At the GGA-PBEsol level, β-silicon carbide (-1% equibiaxial strain in (001)) shows a lowest optical phonon at the zone centre (negative if imaginary) of 796.6 cm⁻¹, a mean electronic relative permittivity of 7.039, a long-wavelength refractive index (mean over directions) of 2.653 and a birefringence (extraordinary less ordinary index) of 0.011. When unstrained SiC (3C, F-43m) is measured, the electronic permittivity is 6.52 (index squared extrapolated to zero photon energy, refractive index extrapolation). When unstrained SiC (cubic, F-43m) is measured, the refractive index is 2.65 (at 589 nm). When unstrained SiC (α (4H or 6H)) is measured, the size of the birefringence is 0.043 (single crystal, at 589 nm). At the PET-MAD-S 1.6 (machine-learned potential) level, Mg4SSeTe2 (Cm) shows a lowest optical phonon at the zone centre (negative if imaginary) of 53.38 cm⁻¹. At the MACE-MPA-0 (machine-learned potential) level, Mn2FeNi9 (Cmmm) shows a lowest optical phonon at the zone centre (negative if imaginary) of 112.5 cm⁻¹. According to GGA-PBE, HgZnSSe (P3m1) has a lowest optical phonon at the zone centre (negative if imaginary) of 31.17 cm⁻¹. According to PET-MAD-S 1.6 (machine-learned potential), osmium diselenide (Pnnm) has a lowest optical phonon at the zone centre (negative if imaginary) of 119.0 cm⁻¹. According to PET-OMat-S (machine-learned potential), WMoN2 (P3m1) has a lowest optical phonon at the zone centre (negative if imaginary) of 83.99 cm⁻¹. According to GGA-PBE, ordered ZnS0.5Se0.5 (P-4m2) has a lowest optical phonon at the zone centre (negative if imaginary) of 79.65 cm⁻¹. At the GGA-PBE level, magnesium selenide (P6_3mc) shows a lowest optical phonon at the zone centre (negative if imaginary) of 31.03 cm⁻¹, a mean electronic relative permittivity of 4.644, a long-wavelength refractive index (mean over directions) of 2.155 and a birefringence (extraordinary less ordinary index) of 0.009. Experimentally, MgSe (phase not stated) has a refractive index of 2.44 (at 589 nm). Experimentally, MgSe (rock-salt, Fm-3m) has an electronic permittivity of 5.95. At the PET-OMAD-S (machine-learned potential) level, NbSiC2 (P6_3mc) (at p = 10 GPa) shows a lowest optical phonon at the zone centre (negative if imaginary) of 76.99 cm⁻¹. According to GGA-PBE, YSc2In2N5 (Immm) (+1.6% equibiaxial strain in (001)) has a lowest optical phonon at the zone centre (negative if imaginary) of 88.80 cm⁻¹. According to GGA-PBE, wurtzite cadmium sulphide (-1.5% equibiaxial strain in (0001)) has a lowest optical phonon at the zone centre (negative if imaginary) of 42.62 cm⁻¹. At the GGA-PBEsol level, In2TeSe (P4/mmm) shows a lowest optical phonon at the zone centre (negative if imaginary) of -31.55 cm⁻¹. At the SevenNet-l3i5 (machine-learned potential) level, NbZrSi2O8 (I-4m2) shows a lowest optical phonon at the zone centre (negative if imaginary) of 126.7 cm⁻¹. According to PET-MAD-S 1.6 (machine-learned potential), epsilon-iron (+0.5% equibiaxial strain in (0001)) has a lowest optical phonon at the zone centre (negative if imaginary) of 246.3 cm⁻¹. At the GGA-PBEsol level, MgF2 (Pa-3) (at 20 GPa) shows a lowest optical phonon at the zone centre (negative if imaginary) of 90.51 cm⁻¹, a mean electronic relative permittivity of 2.117, a long-wavelength refractive index (mean over directions) of 1.455 and a birefringence (extraordinary less ordinary index) of 0.000. Experiment gives MgF2 (P42/mnm) at ambient pressure a size of the birefringence of 0.012 (single crystal, green light, optically positive). Experiment gives MgF2 (rutile, P42/mnm) at ambient pressure an electronic permittivity of 1.9. Experiment gives MgF2 (tetragonal, P42/mnm) at ambient pressure a refractive index of 1.38 (anisotropic). At the PET-MAD-S 1.6 (machine-learned potential) level, CuAu-ordered Al0.5Ga0.5N (P-4m2) shows a lowest optical phonon at the zone centre (negative if imaginary) of 263.6 cm⁻¹. At the r²SCAN level, Al3Ir (P6_3/mmc) shows a lowest optical phonon at the zone centre (negative if imaginary) of 111.8 cm⁻¹. According to optB88-vdW, NaYAsBr (P4/mmm) (-3% equibiaxial strain in (001)) has a lowest optical phonon at the zone centre (negative if imaginary) of 62.50 cm⁻¹. At the r²SCAN level, WO3 (P4/nmm) (-1% biaxial strain in the (001) plane) shows a lowest optical phonon at the zone centre (negative if imaginary) of -113.8 cm⁻¹. At the GGA-PBEsol level, an atomically thin sheet of ScSbSeTe2 (in-plane strain: -1.2%, biaxial) shows a lowest optical phonon at the zone centre (negative if imaginary) of 48.28 cm⁻¹. At the PET-MAD-S 1.6 (machine-learned potential) level, Rb4SnS4 (P-43m) shows a lowest optical phonon at the zone centre (negative if imaginary) of 50.21 cm⁻¹. According to MACE-MPA-0 (machine-learned potential), CrMnSe2 (Imm2) has a lowest optical phonon at the zone centre (negative if imaginary) of 79.32 cm⁻¹. At the GGA-PBE level, a sheet of GaS (-0.5% uniaxial strain in its plane, at right angles to a shortest lattice vector) shows a lowest optical phonon at the zone centre (negative if imaginary) of 67.62 cm⁻¹. According to PET-OMat-S (machine-learned potential), nitratine (sodium nitrate) (R-3c) has a lowest optical phonon at the zone centre (negative if imaginary) of 74.31 cm⁻¹.